Simulation summary

1. CrNi14Cu (P4/mmm), neutral B interstitial, 32-atom cell: r2SCAN meta-GGA electronic density of states near the Fermi level (within about 0.4 eV) 1.122 states/eV per atom, spin polarization P close to the Fermi level -44.49 %, total spin magnetic moment of the cell 21.69 Bohr magnetons, maximum site-projected spin moment 2.732 Bohr magnetons
2. monoclinic CrPO₅ (#9), P_Cr⁰, relative to the pure elements, supercell of 28 atoms: DFT (PBEsol) E_form 0.80 eV
3. orthorhombic Li₉BiSb₂ (#71), (001) slab, 13.9 Å thick: HSE06 hybrid DFT E_vac − E_CBM 2.65 eV
4. monoclinic Cd₃Zn₂S₃Te₂ (#8), (010) slab, 6.3 Å thick: HSE06 hybrid DFT surface energy 0.32 J m⁻²
5. orthorhombic SrCa₂Te₃ (#71), (001) slab, 20.4 Å thick: HSE06 hybrid DFT calculated lowest direct bandgap 2.054 eV
6. Nb3WAl2C2 (P3m1), neutral N interstitial, 32-atom cell: DFT (PBEsol) electronic density of states near the Fermi level (within about 0.4 eV) 0.378 states/eV per atom
7. monoclinic Zn₅S₂Se₃ (#8), Cu_Zn (site 3 of 3), substitution level 1/15: r2SCAN meta-GGA (remark: doubtful: the moment doesn't fit the electron count, so bands are partly filled on this k-mesh) total spin magnetic moment of the cell 0.557 Bohr magnetons, maximum site-projected spin moment 0.185 Bohr magnetons
8. tetragonal YRh₂As₂ (#129): r2SCAN meta-GGA electronic density of states near the Fermi level (within about 0.4 eV) 0.523 states/eV per atom